Simulation summary

Mg2Pb4S5Se (space group P3m1), on the lattice of Mg2Hg4S5Se | DFT (PBE) | m_e*: 0.91 m₀
eskolaite (chromia) | r2SCAN meta-GGA | m_e*: 2.52 m₀